Within harmonic transition-state theory on r2SCAN+rVV10//rev-vdW-DF2, breakdown of CH2C(O)CHCO already adsorbed on ruthenium (0001) into CH2C(CH)O* and CO* (remark: the same calculation in rev-vdW-DF2 missed its lab check on barriers) is found to have a base-10 logarithm of the forward reaction rate constant in s⁻¹ at 200 °C of 4.3, a base-10 logarithm of the forward reaction rate constant in s⁻¹ at 300 °C of 6.0, a base-10 logarithm of the forward reaction rate constant in s⁻¹ at 400 °C of 7.2 and a log10 of the site-normalized backward rate constant in s⁻¹ at unit coverages, 300 °C of 2.9.